V [Im-3m] by r2SCAN meta-GGA -> D(E) averaged from about 0.4 eV below to about 0.4 eV above EF 1.513 states/eV per atom, Drude plasma energy ħω_p averaged over directions 8.423 eV, bulk resistivity × MFP, directional mean 3.449 10⁻¹⁶ Ω m²; vs measured: plasma energy = 5.2 eV
tin arsenide (Sn₄As₃) [R3̄m], neutral v_As (site 1 of 2), 28 atoms per supercell by optB88-vdW -> D(E) averaged from about 0.4 eV below to about 0.4 eV above EF 0.341 states/eV per atom
hafnium zirconium tantalum oxide (Hf₂ZrTaO₈) [Amm2], neutral v_O (site 2 of 6), 24 atoms per supercell by r2SCAN meta-GGA (remark: doubtful) -> D(E) averaged from about 0.4 eV below to about 0.4 eV above EF 0.129 states/eV per atom
Ga₆N₃AsP₂ [P31m] by DFT-LDA -> D(E) averaged from about 0.4 eV below to about 0.4 eV above EF 0.095 states/eV per atom
MnFe₂Ni₅ intermetallic [C222], neutral v_Ni (site 1 of 4), 32 atoms per supercell by DFT (PBEsol) -> D(E) averaged from about 0.4 eV below to about 0.4 eV above EF 1.064 states/eV per atom, spin polarisation near the Fermi level -25.01 %, M_tot per cell 45.64 Bohr magnetons, maximum local spin moment 2.987 Bohr magnetons
TiTaAl6 [P4/mmm] by DFT-LDA -> D(E) averaged from about 0.4 eV below to about 0.4 eV above EF 0.317 states/eV per atom
La2Pd5Au5 [P-3m1] by DFT (PBE) -> D(E) averaged from about 0.4 eV below to about 0.4 eV above EF 0.431 states/eV per atom
Zr₂InC MAX phase, neutral v_In, 32 atoms per supercell by DFT (PBEsol) -> D(E) averaged from about 0.4 eV below to about 0.4 eV above EF 0.427 states/eV per atom
Hf2CoCu [P4/mmm], neutral Hf vacancy, 32-atom cell by DFT (PBEsol) -> D(E) averaged from about 0.4 eV below to about 0.4 eV above EF 0.798 states/eV per atom
tungsten ruthenium oxide (WRuO₄) [Cmmm], subjected to -2% equibiaxial strain parallel to (010), a {110} plane of the underlying tetragonal lattice by DFT (PBEsol) -> D(E) averaged from about 0.4 eV below to about 0.4 eV above EF 0.463 states/eV per atom
delta-MoN [P6₃mc], S_N (site 2 of 2), 1 in every 16 substituted by DFT (PBEsol) -> D(E) averaged from about 0.4 eV below to about 0.4 eV above EF 0.435 states/eV per atom
B20 PtAl [P2₁3], neutral Nᵢ, 32 atoms per supercell by DFT (PBE) -> D(E) averaged from about 0.4 eV below to about 0.4 eV above EF 0.205 states/eV per atom
Zr₄Nb₂C₃N₃ [P3̄m1] by TPSS -> D(E) averaged from about 0.4 eV below to about 0.4 eV above EF 0.293 states/eV per atom
ordered Ta₀.₅Nb₀.₅Ru₃ [P4/mmm], Pd_Ru (next to 8 Ru and 4 Ta), 1 in every 24 substituted by DFT (PBEsol) -> D(E) averaged from about 0.4 eV below to about 0.4 eV above EF 1.065 states/eV per atom
NbPtSSe3 [P3m1], neutral S interstitial, 24-atom cell by r2SCAN meta-GGA -> D(E) averaged from about 0.4 eV below to about 0.4 eV above EF 0.302 states/eV per atom
EuO [Fm-3m] by PBE+D4+U (remark: doubtful) -> D(E) averaged from about 0.4 eV below to about 0.4 eV above EF 0.134 states/eV per atom, spin polarisation near the Fermi level 96.16 %